Simulation summary

Task: estimate the TM result for PbZr3O7 [P2_1/m, #11].
Answer: theoretical max. energy gap near E_F 3.032 eV and theoretical HOMO-LUMO gap 3.032 eV

Task: estimate the r2SCAN result for the (11-20) facet of Zr2TaSiC4 [P3m1, #156] (d_slab = 6.8 Å).
Answer: E_surf 1.61 J/m²

Task: estimate the HSE06 result for the (010) surface of ScTeSe [Cmcm] (7.2 Å film) (remark: doubtful: it includes the strain energy of another functional's geometry).
Answer: E_surf 0.78 J/m²

Task: estimate the mBEEF result for the (11-20) surface of RbLi2InCl6 [R-3] (12.7 Å film).
Answer: theoretical E_g (direct) 3.974 eV